Relaxed structures from a DFT study of Ti on Ga's site at the As core of the 30° Shockley partial in GaAs (F-43m)

They can include metastable forms and reference structures, such as a clean host or a free molecule. Learned potentials proposed many of the starting structures, and made any amorphous part.

The defect in the dipole's cell (As288Ga287Ti, net moment 0.1 μB), relaxed in r2SCAN:
576
Lattice="21.4436 -19.6645 0.9696 20.3312 19.6645 -0.8532 0 0 16.0337" pbc="T T T"
As 12.497 9.403 -0.359
Ga 28.732 10.209 -0.309
As 17.202 6.13 -0.189
As 24.158 6.116 -0.161
Ga 19.522 6.938 -0.158
Ga 26.463 6.93 -0.216
As 19.494 9.392 -0.17
As 26.432 9.379 -0.222
Ga 14.83 10.211 -0.236
Ga 21.811 10.204 -0.165
As 14.853 12.673 -0.209
Ga 24.127 13.478 -0.154
As 21.813 12.66 -0.127
Ga 17.182 13.482 -0.138
As 24.156 15.932 -0.068
As 17.24 15.939 -0.049
Ga 19.567 16.77 -0.024
Ga 12.991 -2.929 0.22
Ga 26.86 -2.864 0.232
As 29.297 -6.942 0.406
Ga 10.739 -6.324 0.409
As 10.764 -3.921 0.372
As 31.643 -3.588 0.393
Ga 31.624 -6.071 0.495
As 8.403 -7.029 0.566
Ga 6.127 -2.888 0.73
Ga 33.998 -2.808 0.858
As 6.325 -0.449 1.134
As 41.193 -0.431 1.112
Ga 4.037 0.379 1.068
Ga 38.914 0.415 1.168
As 34.164 -0.366 1.281
As 4.242 2.844 1.252
Ga 6.606 3.608 1.369
As 6.664 6.086 1.438
Ga 34.492 3.751 1.502
As 34.529 6.194 1.527
Ga 8.997 6.916 1.576
Ga 11.331 10.249 1.619
As 9.638 -0.661 1.722
As 11.436 2.787 1.702
As 32.194 2.993 1.67
As 13.696 6.123 1.721
Ga 29.913 6.992 1.661
As 29.898 9.427 1.677
Ga 13.749 3.664 1.795
Ga 27.683 3.674 1.844
As 27.627 6.129 1.782
Ga 16.022 6.939 1.801
Ga 22.999 6.93 1.843
As 16.002 9.397 1.78
As 22.965 9.381 1.834
Ga 18.326 10.206 1.831
Ga 25.276 10.192 1.791
As 25.271 12.637 1.825
As 30.042 -0.412 1.949
As 25.386 2.85 1.904
As 18.446 2.854 1.897
Ga 20.754 3.666 1.909
As 20.688 6.119 1.853
As 18.334 12.662 1.868
Ga 20.652 13.476 1.884
As 16.323 -0.422 2.046
As 23.218 -0.426 2.038
Ga 11.821 0.355 1.992
Ga 18.605 0.404 2.031
Ga 25.518 0.397 2.002
As 20.687 15.932 1.971
Ga 22.998 16.758 1.95
As 18.733 -16.787 2.216
Ga 21.051 -15.961 2.195
Ga 21.104 -6.144 2.248
As 14.137 -3.72 2.233
As 21.043 -3.69 2.172
Ga 16.423 -2.876 2.169
Ga 23.356 -2.878 2.183
As 21.115 -13.506 2.264
Ga 16.503 -12.668 2.307
Ga 23.441 -12.697 2.29
As 16.505 -10.218 2.319
As 23.459 -10.239 2.302
Ga 18.815 -9.407 2.283
As 18.791 -6.954 2.254
As 25.774 -6.976 2.316
Ga 14.17 -6.17 2.303
As 28.052 -3.685 2.281
Ga 9.603 -3.056 2.329
Ga 30.371 -2.825 2.318
Ga 11.89 -9.467 2.426
Ga 25.789 -9.439 2.365
As 11.886 -7.038 2.42
Ga 28.096 -6.143 2.382
Ga 32.169 0.653 2.375
As 30.454 -10.269 2.495
As 32.793 -6.938 2.535
Ga 7.253 -6.231 2.59
As 7.281 -3.806 2.645
Ga 35.133 -6.153 2.754
As 35.186 -3.694 2.842
Ga 37.539 -2.892 2.935
As 2.783 -0.444 2.993
Ga 0.516 0.42 3.038
As 37.781 -0.438 3.156
Ti 7.766 0.233 3.29
Ga 35.5 0.368 3.252
As 7.846 2.749 3.413
As 35.618 2.857 3.46
As 10.181 6.074 3.606
Ga 33.383 6.997 3.554
As 12.5 9.407 3.649
Ga 10.225 3.592 3.663
Ga 31.088 3.847 3.685
As 31.056 6.261 3.672
Ga 12.508 6.933 3.701
Ga 28.742 10.218 3.704
As 14.949 2.855 3.833
As 28.846 2.858 3.837
As 17.2 6.125 3.819
As 24.164 6.119 3.847
Ga 26.47 6.943 3.792
As 19.487 9.383 3.837
As 26.437 9.392 3.786
Ga 14.831 10.219 3.773
Ga 21.802 10.19 3.842
As 14.846 12.682 3.803
Ga 24.105 13.44 3.843
As 21.921 2.848 3.926
Ga 17.265 3.672 3.881
Ga 24.223 3.665 3.902
Ga 19.518 6.931 3.85
As 21.795 12.64 3.876
Ga 17.177 13.485 3.877
As 24.109 15.881 3.917
As 19.761 -0.419 4.05
Ga 15.136 0.408 4.017
Ga 22.057 0.396 4.034
Ga 28.914 0.377 3.974
As 17.227 15.943 3.974
Ga 19.553 16.772 3.994
As 12.861 -0.445 4.059
As 26.628 -0.427 4.05
As 22.197 -16.789 4.196
Ga 17.58 -15.963 4.235
Ga 24.544 -15.977 4.228
As 17.576 -3.689 4.187
As 24.533 -3.7 4.213
Ga 12.968 -2.896 4.22
Ga 19.878 -2.872 4.166
Ga 26.85 -2.872 4.249
As 17.645 -13.504 4.298
As 24.602 -13.52 4.3
Ga 19.957 -12.686 4.272
As 19.971 -10.229 4.289
Ga 15.351 -9.408 4.334
Ga 22.289 -9.418 4.297
As 15.328 -6.96 4.31
As 22.27 -6.962 4.265
Ga 24.592 -6.155 4.298
Ga 17.632 -6.141 4.258
Ga 26.95 -12.748 4.403
As 26.968 -10.269 4.384
As 13.05 -10.232 4.423
As 29.3 -6.944 4.411
Ga 10.707 -6.209 4.41
As 10.699 -3.769 4.366
As 31.658 -3.588 4.397
Ga 29.291 -9.421 4.473
Ga 31.629 -6.072 4.501
As 8.399 -7.007 4.583
Ga 6.073 -2.981 4.648
As 6.094 -0.562 4.764
Ga 34.036 -2.847 4.853
Ga 32.252 0.649 4.86
Ga 3.906 0.415 5.018
As 41.145 -0.427 5.147
Ga 38.859 0.413 5.213
As 34.374 -0.433 5.28
As 4.267 2.844 5.263
Ga 6.668 3.551 5.436
Ga 34.513 3.755 5.482
As 6.678 6.052 5.452
As 34.54 6.196 5.538
As 9.266 -0.485 5.648
As 32.231 2.974 5.635
Ga 9.004 6.913 5.582
Ga 11.333 10.251 5.627
As 11.431 2.812 5.725
As 13.698 6.128 5.731
Ga 29.91 7.008 5.703
As 29.896 9.445 5.702
Ga 13.748 3.666 5.805
Ga 27.676 3.682 5.823
As 27.624 6.138 5.791
Ga 16.023 6.941 5.808
As 16.005 9.399 5.787
As 22.967 9.385 5.842
Ga 18.329 10.205 5.839
Ga 25.278 10.2 5.802
As 25.266 12.649 5.832
As 30.241 -0.355 5.943
As 18.442 2.856 5.908
As 25.381 2.852 5.913
Ga 20.752 3.666 5.92
As 20.688 6.12 5.862
Ga 23 6.932 5.851
As 18.34 12.662 5.875
Ga 20.658 13.477 5.891
As 16.286 -0.415 6.042
Ga 11.552 0.348 5.967
Ga 18.582 0.405 6.033
Ga 25.484 0.398 6.04
As 20.702 15.933 5.976
Ga 23.017 16.758 5.954
As 23.194 -0.428 6.065
As 18.72 -16.789 6.227
Ga 21.04 -15.96 6.203
As 14.109 -3.694 6.24
As 21.04 -3.69 6.188
Ga 16.402 -2.867 6.176
Ga 23.352 -2.88 6.196
As 21.111 -13.504 6.271
Ga 16.51 -12.664 6.315
Ga 23.436 -12.689 6.293
As 16.508 -10.215 6.333
As 23.46 -10.231 6.306
Ga 18.817 -9.405 6.296
As 18.79 -6.953 6.269
As 25.783 -6.963 6.317
Ga 14.158 -6.145 6.311
Ga 21.103 -6.144 6.261
As 28.077 -3.666 6.285
Ga 9.474 -2.861 6.298
Ga 30.401 -2.788 6.316
Ga 11.879 -9.423 6.432
Ga 25.79 -9.425 6.36
As 11.861 -6.981 6.412
Ga 28.109 -6.129 6.386
As 30.456 -10.271 6.499
As 32.791 -6.936 6.545
Ga 7.233 -6.174 6.598
As 7.212 -3.73 6.652
Ga 35.13 -6.15 6.774
As 35.173 -3.69 6.878
Ga 37.522 -2.879 6.959
As 2.8 -0.441 6.998
Ga 0.537 0.42 7.038
As 37.703 -0.419 7.214
Ga 35.408 0.442 7.34
As 7.908 2.799 7.495
As 35.603 2.901 7.479
As 10.201 6.121 7.621
Ga 33.377 7 7.559
Ga 8.2 0.328 7.706
Ga 10.225 3.657 7.67
Ga 31.091 3.729 7.672
As 31.076 6.182 7.67
Ga 12.522 6.96 7.71
As 12.511 9.426 7.658
Ga 28.73 10.253 7.708
As 14.94 2.861 7.845
As 28.819 2.883 7.834
As 17.199 6.13 7.829
Ga 26.466 6.943 7.803
As 19.494 9.392 7.847
As 26.436 9.397 7.796
Ga 14.842 10.225 7.781
As 14.86 12.684 7.81
Ga 29.001 0.438 7.908
As 21.919 2.848 7.937
Ga 17.257 3.674 7.891
Ga 24.224 3.669 7.912
As 24.16 6.123 7.858
Ga 19.519 6.937 7.859
Ga 21.81 10.205 7.85
As 21.811 12.661 7.887
Ga 17.19 13.489 7.882
Ga 24.123 13.478 7.852
As 24.146 15.931 7.934
As 12.775 -0.417 8.021
As 26.702 -0.414 8.026
Ga 15.073 0.408 8.002
As 17.249 15.944 7.973
Ga 19.577 16.774 8.002
As 19.724 -0.419 8.063
Ga 22.027 0.395 8.051
As 22.198 -16.787 8.194
Ga 17.583 -15.959 8.249
Ga 24.536 -15.962 8.223
As 17.555 -3.683 8.196
As 24.545 -3.693 8.218
Ga 12.92 -2.862 8.22
Ga 19.862 -2.871 8.176
Ga 26.863 -2.864 8.249
As 17.647 -13.502 8.308
As 24.601 -13.506 8.296
Ga 19.96 -12.685 8.282
As 19.977 -10.229 8.296
Ga 15.342 -9.403 8.342
Ga 22.295 -9.416 8.304
As 15.311 -6.951 8.318
As 22.278 -6.96 8.272
Ga 24.6 -6.15 8.302
Ga 17.619 -6.137 8.267
As 10.633 -3.693 8.319
Ga 26.943 -12.715 8.381
As 13.033 -10.214 8.427
As 26.965 -10.247 8.377
As 29.3 -6.942 8.42
Ga 10.683 -6.141 8.4
As 31.645 -3.588 8.409
Ga 29.295 -9.418 8.477
Ga 31.627 -6.07 8.512
As 8.386 -6.972 8.581
Ga 6.107 -2.877 8.716
Ga 34 -2.81 8.878
As 6.211 -0.425 8.951
Ga 3.968 0.451 8.985
As 41.198 -0.428 9.155
Ga 38.919 0.412 9.199
As 34.171 -0.369 9.306
As 4.262 2.892 9.254
Ga 6.638 3.689 9.392
As 6.66 6.147 9.438
Ga 34.495 3.747 9.518
As 34.535 6.19 9.542
Ga 9.005 6.936 9.592
Ga 11.338 10.259 9.638
As 11.444 2.845 9.729
As 32.197 2.991 9.686
As 13.703 6.144 9.742
Ga 29.914 7.009 9.675
As 29.893 9.451 9.688
Ga 13.754 3.687 9.822
As 27.629 6.138 9.798
Ga 16.028 6.95 9.82
As 16.01 9.408 9.799
Ga 18.334 10.215 9.85
Ga 25.277 10.207 9.809
As 25.268 12.658 9.841
As 9.405 -0.442 9.87
As 18.431 2.855 9.916
As 25.388 2.853 9.92
Ga 20.746 3.664 9.928
Ga 27.686 3.681 9.86
As 20.684 6.119 9.871
Ga 22.997 6.934 9.862
As 22.967 9.388 9.851
As 18.347 12.673 9.887
Ga 20.667 13.489 9.903
As 30.047 -0.412 9.964
Ga 11.651 0.409 10.036
Ga 18.532 0.402 10.043
Ga 25.523 0.399 10.017
As 20.718 15.946 9.993
Ga 23.037 16.781 9.97
As 16.217 -0.409 10.052
As 23.223 -0.427 10.051
As 18.734 -16.789 10.232
Ga 21.049 -15.961 10.209
As 14.071 -3.678 10.24
As 21.045 -3.691 10.188
Ga 16.373 -2.86 10.182
Ga 23.359 -2.88 10.199
As 21.117 -13.505 10.279
Ga 16.507 -12.668 10.323
Ga 23.44 -12.69 10.302
As 16.51 -10.218 10.333
As 23.46 -10.234 10.315
Ga 18.819 -9.408 10.3
As 18.794 -6.955 10.269
As 25.776 -6.968 10.326
Ga 14.138 -6.13 10.317
Ga 21.107 -6.145 10.264
As 28.055 -3.685 10.297
Ga 9.485 -2.857 10.331
Ga 30.374 -2.824 10.334
Ga 11.864 -9.385 10.434
Ga 25.787 -9.427 10.367
As 11.828 -6.927 10.418
Ga 28.099 -6.142 10.396
Ga 32.173 0.651 10.393
As 30.461 -10.253 10.513
As 32.798 -6.93 10.553
Ga 7.237 -6.18 10.614
As 7.235 -3.74 10.673
Ga 35.139 -6.148 10.774
As 35.193 -3.69 10.862
Ga 37.548 -2.89 10.957
As 2.872 -0.418 11.004
Ga 7.43 0.401 11.022
Ga 0.58 0.415 11.066
As 37.792 -0.438 11.188
Ga 35.51 0.366 11.277
As 7.779 2.833 11.407
As 35.624 2.855 11.476
As 10.171 6.075 11.631
Ga 33.381 7.008 11.553
Ga 10.164 3.586 11.659
Ga 31.09 3.849 11.697
As 31.057 6.264 11.68
Ga 12.499 6.933 11.721
As 12.501 9.409 11.669
Ga 28.741 10.233 11.717
As 17.198 6.126 11.839
Ga 26.47 6.949 11.807
As 26.437 9.401 11.803
Ga 14.832 10.221 11.792
As 14.852 12.685 11.821
As 21.92 2.848 11.941
As 14.936 2.856 11.858
As 28.848 2.86 11.851
Ga 17.257 3.67 11.905
Ga 24.223 3.667 11.917
As 24.165 6.122 11.863
Ga 19.518 6.936 11.869
As 19.495 9.392 11.855
Ga 21.812 10.207 11.86
As 21.818 12.664 11.896
Ga 17.185 13.489 11.895
Ga 24.131 13.484 11.866
As 24.171 15.94 11.948
As 19.749 -0.42 12.038
Ga 22.05 0.395 12.036
Ga 28.918 0.378 11.988
As 17.243 15.947 11.993
Ga 19.575 16.777 12.014
As 12.723 -0.425 12.127
As 26.633 -0.427 12.063
Ga 15.043 0.405 12.055
As 22.202 -16.786 12.205
Ga 24.536 -15.959 12.23
As 17.562 -3.686 12.183
As 24.537 -3.702 12.228
Ga 19.868 -2.873 12.173
Ga 17.586 -15.965 12.252
As 17.65 -13.506 12.313
As 24.601 -13.503 12.311
Ga 19.962 -12.688 12.29
As 19.976 -10.231 12.304
Ga 15.35 -9.403 12.34
Ga 22.294 -9.42 12.314
As 15.319 -6.955 12.305
As 22.274 -6.964 12.281
Ga 24.596 -6.158 12.315
Ga 17.626 -6.139 12.264
Ga 12.917 -2.872 12.251
Ga 26.853 -2.873 12.265
Ga 26.935 -12.69 12.396
As 13.043 -10.216 12.405
As 26.962 -10.229 12.392
As 29.303 -6.935 12.43
Ga 10.664 -6.107 12.438
As 10.604 -3.63 12.402
As 31.659 -3.584 12.414
Ga 29.295 -9.409 12.49
Ga 31.632 -6.067 12.519
As 8.386 -6.985 12.598
Ga 6.154 -2.908 12.743
Ga 34.037 -2.846 12.87
Ga 32.251 0.651 12.877
As 6.337 -0.455 13.017
Ga 4.052 0.412 13.029
As 41.193 -0.424 13.173
Ga 38.895 0.413 13.235
As 34.372 -0.432 13.298
As 4.25 2.871 13.265
Ga 6.599 3.683 13.381
As 6.654 6.14 13.443
Ga 34.514 3.757 13.491
As 34.539 6.198 13.539
As 32.231 2.976 13.649
Ga 8.998 6.927 13.599
Ga 11.333 10.255 13.646
As 11.39 2.788 13.743
Ga 29.91 7.001 13.712
As 29.897 9.436 13.706
Ga 13.726 3.648 13.828
Ga 27.676 3.68 13.837
As 13.684 6.113 13.752
As 27.623 6.135 13.804
Ga 16.014 6.934 13.827
As 16.002 9.394 13.805
Ga 25.275 10.196 13.821
As 25.38 2.85 13.927
As 18.446 2.854 13.923
Ga 20.755 3.666 13.936
As 20.688 6.12 13.878
Ga 23 6.932 13.867
As 22.966 9.384 13.859
Ga 18.328 10.205 13.857
As 25.262 12.646 13.857
As 18.346 12.663 13.893
Ga 20.667 13.484 13.911
As 16.309 -0.422 14.023
As 30.241 -0.354 13.961
Ga 18.598 0.402 14.026
Ga 25.484 0.395 14.05
As 20.722 15.941 13.997
Ga 23.043 16.776 13.981
As 23.194 -0.431 14.069
As 18.73 -16.787 14.245
Ga 21.051 -15.963 14.221
As 14.114 -3.712 14.231
As 21.039 -3.693 14.194
Ga 16.405 -2.875 14.181
Ga 23.352 -2.883 14.208
Ga 11.626 0.369 14.209
As 21.116 -13.506 14.291
Ga 16.511 -12.665 14.326
Ga 23.441 -12.691 14.315
As 16.508 -10.216 14.339
As 23.462 -10.233 14.327
Ga 18.818 -9.407 14.307
As 18.79 -6.954 14.275
As 25.783 -6.961 14.34
Ga 14.161 -6.162 14.315
Ga 21.103 -6.146 14.273
As 28.077 -3.664 14.303
Ga 30.401 -2.787 14.334
Ga 11.881 -9.44 14.418
Ga 25.79 -9.423 14.387
As 11.864 -7.001 14.384
Ga 28.109 -6.127 14.406
As 30.457 -10.26 14.52
Ga 9.527 -3.008 14.55
As 32.792 -6.933 14.563
Ga 7.234 -6.212 14.634
As 7.229 -3.775 14.723
Ga 35.13 -6.149 14.791
As 35.174 -3.689 14.894
Ga 37.523 -2.878 14.97
As 2.904 -0.428 15.028
Ga 0.611 0.412 15.064
Ga 7.352 0.393 15.122
As 9.542 -0.634 15.217
As 37.704 -0.417 15.22
Ga 35.408 0.449 15.352
As 7.773 2.825 15.39
As 35.603 2.908 15.493
As 10.165 6.071 15.638
Ga 33.379 6.987 15.564
Ga 10.163 3.586 15.681
Ga 31.089 3.727 15.686
As 31.075 6.177 15.683
Ga 12.494 6.928 15.729
Ga 28.997 0.436 15.924
As 14.955 2.85 15.859
As 28.816 2.881 15.85
Ga 17.267 3.678 15.907
Ga 24.225 3.664 15.927
As 26.696 -0.415 16.042
Ga 15.231 0.409 16.035
As 21.922 2.845 15.951
As 12.993 -0.469 16.076
As 19.742 -0.422 16.062
Ga 22.038 0.392 16.058
As 22.204 -16.79 16.217
Ga 24.538 -15.975 16.247
As 17.568 -3.691 16.198
As 24.541 -3.695 16.236
Ga 19.871 -2.874 16.185
Ga 17.585 -15.957 16.265
As 17.645 -13.499 16.323
As 24.603 -13.517 16.322
Ga 19.96 -12.685 16.299
As 19.974 -10.228 16.313
Ga 22.294 -9.418 16.324
As 15.32 -6.967 16.321
As 22.275 -6.961 16.289
Ga 24.598 -6.153 16.325
Ga 17.625 -6.144 16.276
Ga 26.941 -12.722 16.418
As 26.964 -10.252 16.409
As 13.037 -10.232 16.422
Ga 15.345 -9.416 16.351
Ga 29.292 -9.418 16.499
